Computed values

Task: estimate the r²SCAN ΔSCF on r²SCAN+rVV10 geometries result for an O atom (in C10H10O3Y; bonded to 2 O) of the adsorbed product of the step O-Y(C5H5)2* + O3 → O-Y(C5H5)(C5H5O3)* (earlier: YCp3 binds at O-H and loses Cp as CpH) on SiO2(101) (α-cristobalite, single SiOH: 4.9 nm⁻²) (adsorption density 0.61 nm⁻²) (remark: its lab check passed, but had no case like this; the product may have lower forms; less sure, as electrons probably drifted into a level that the hole pulls down).
Answer: BE(O 1s) relative to E_vac of the surface prior to adsorption (single-line experimental calibration) 539.90 eV, O 1s CLS relative to the substrate component 1.93 eV and final-state contribution to the O 1s core-level shift relative to the substrate peak -0.73 eV

Task: estimate the PBEsol ΔSCF on r²SCAN+rVV10 geometries result for a surface O atom (bonded to H and 2 Hf, and to Ti of the adsorbate; 0.1 Å above the adsorbate-free surface's top heavy atom) beside the adsorbed product of the step O-H* + Ti(OiPr)4 → O-Ti(OiPr)3* + iPrOH on surface-hydroxylated m-HfO2(001) (7.6 OH_br/nm²) (adsorption density 0.95 nm⁻²) (remark: its lab check passed, but had no case like this; the product may have lower forms).
Answer: BE(O 1s) relative to E_vac of the surface prior to adsorption (single-line experimental calibration) 537.18 eV and O 1s CLS relative to the substrate component 1.77 eV